Computed values

r2SCAN+rVV10 predicts that Ce-doped t-Hf₀.₅Zr₀.₅O₂ (P42/nmc, 6.25% Ce on cation sites) (epitaxial constraint: polar phase (111), biaxial strain 0%, orientation of lowest energy for this phase, 1 SQS, Hf₁₅Zr₁₅Ce₂O₆₄) has a mean Born dynamical charge of Ce of 5.38 e, a mean Born dynamical charge of Hf of 5.35 e, a mean Born dynamical charge of Zr of 5.43 e and a mean Born dynamical charge of O of -2.69 e.

r2SCAN+rVV10 predicts that Ce-substituted Pca2₁ HfO₂, 6.25% of cation sites ((111)-oriented film at +3% biaxial strain, single Hf₃₀Ce₂O₆₄ special quasirandom structure) has a mean Born dynamical charge of Ce of 5.39 e, a mean Born dynamical charge of Hf of 5.23 e and a mean Born dynamical charge of O of -2.62 e.

r2SCAN+rVV10 gives cerium-doped tetragonal ZrO₂ (P42/nmc) at 6.25% cation substitution, dopants stacked in consecutive adjacent cation planes normal to the polar structure's c axis (variable-cell relaxation to zero stress, Zr₃₀Ce₂O₆₄ supercell) a mean Born dynamical charge of Ce of 5.40 e, a mean Born dynamical charge of Zr of 5.48 e and a mean Born dynamical charge of O of -2.74 e.